Simulation summary

B3LYP-D4/C-PCM predicts that TS2 for OH⁻-mediated Si–O bond cleavage of Si(CH3)(OH)2–OSiH3 in water, a cluster model of a low-k organosilicate (6 further explicit waters, etchant at 1 mol/L, associative path; at this point: Si-O breaks) has a d(Si–O) for the bond to the leaving group of 2.219 Å and a magnitude of the imaginary wavenumber of 151 cm^-1.
binary-encounter-Bethe (BEB) theory on Hartree-Fock orbitals with an ωB97M-V threshold gives gaseous In(OEt)3 (name: triethoxoindium) (remark: not checked against measurements) a total electron ionization cross section at 10 eV of 0.148 Å², a total electron ionization cross section at 12 eV of 1.01 Å² and a total electron ionization cross section at 15 eV of 2.84 Å².